Calculated properties

crystal & symmetry & system & observed & theory & remark & result \\
\hline
trigonal Mg$_2$SiS$_4$ & #164 & -1% uniaxial strain along [11-20] & - & DFT-HSE06 & - & calculated direct gap E$_g$,dir 3.386 eV; directional harmonic mean hole mass ⟨1/m$_h$*⟩⁻¹ 1.449 m_e; strain energy 0.111 meV per atom; uniaxial tensile stress (negative in compression) -0.609 GPa \\
Zn2Al3GaTe8 & C2 & - & - & DFT (LDA) & - & calculated direct gap E$_g$,dir 1.466 eV \\
tetragonal thallium gallium telluride & #140 & - & - & DFT (LDA) & doubtful: the gap is so narrow that the bands may be crossed or inverted & calculated direct gap E$_g$,dir 0.180 eV \\
monoclinic BaSiSb$_2$O$_8$ & #12 & - & - & DFT-HSE06 & - & calculated direct gap E$_g$,dir 3.981 eV \\
Ag3HfBr7 & Cm & - & - & DFT (LDA) & - & calculated direct gap E$_g$,dir 2.300 eV \\
C10H14O4Pt & P-1 & at 1.5 GPa & - & HSE12 & - & calculated direct gap E$_g$,dir 4.048 eV; directional harmonic mean hole mass ⟨1/m$_h$*⟩⁻¹ 1.630 m_e \\
monoclinic Bi$_2$InS$_4$I & #12 & -3% biaxial strain in the (001) plane & - & DFT-HSE06 & - & calculated direct gap E$_g$,dir 2.165 eV \\
orthorhombic Nb$_2$MoO$_8$ & #35 & at 5 GPa & - & DFT-HSE06 & - & calculated direct gap E$_g$,dir 2.952 eV; directional harmonic mean hole mass ⟨1/m$_h$*⟩⁻¹ 2.117 m_e \\
tetragonal Zr$_3$GeO$_8$ & #121 & +1.6% uniaxial strain along [001] & - & DFT-PBEsol & - & calculated direct gap E$_g$,dir 4.243 eV \\
HfPtS4 & P-3m1 & - & - & HSE06+D3 & - & calculated direct gap E$_g$,dir 2.002 eV \\
monoclinic ScInN$_2$ & #8 & - & - & DFT (LDA) & - & calculated direct gap E$_g$,dir 0.844 eV \\
hexagonal tungsten disulfide & #187 & at 0.5 GPa & WS2 (P63/mmc) at ambient pressure: smallest direct gap 1.98 eV (300 K, A exciton transition energy, exciton binding not added) & HSE06+D3 & - & calculated direct gap E$_g$,dir 2.376 eV \\
orthorhombic CsKMg$_2$BiSb & #39 & - & - & GW (G₀W₀@r2SCAN) & - & calculated direct gap E$_g$,dir 1.425 eV \\
orthorhombic GaB$_7$N$_8$ & #44 & - & - & r2SCAN+D3(BJ) & - & calculated direct gap E$_g$,dir 2.196 eV \\
rhombohedral SnBi$_2$HfO$_6$ & #146 & - & - & r2SCANh & - & calculated direct gap E$_g$,dir 2.895 eV \\
pre-perovskite lead titanate & #87 & -2.4% uniaxial strain along [001] & - & DFT-r2SCAN & - & calculated direct gap E$_g$,dir 2.752 eV \\